## cuprite Cu2O, Cl–vacancy defect pair (Cl_O–Vac_Cu), charge 0, atom: Cu with 1 O at 1.85 Å and 1 Cl at 2.15 Å, 2.1 Å from the defect
HSE06 ΔSCF on r²SCAN geometries results
remark: such values missed their lab check, which had only other elements
core-level Cu 2p binding-energy shift (relative to the perfect crystal): 0.56 eV

## monoclinic HfO2, Mg–Cu defect pair (Mg_Hf–Cu_i), charge -1, atom: Cu with 5 O at 2.04 to 2.16 Å, 1 Mg at 2.41 Å and 1 Hf at 2.70 Å, part of the defect
r²SCAN ΔSCF results
remark: such values missed their lab check, which had only other elements
core-level Cu 2p binding-energy shift (relative to Cu on Hf's site at charge -3): 1.87 eV
initial-state part of the Cu 2p shift (relative to Cu on Hf's site at charge -3): 1.96 eV
final-state (screening) part of the Cu 2p shift (relative to Cu on Hf's site at charge -3): -0.09 eV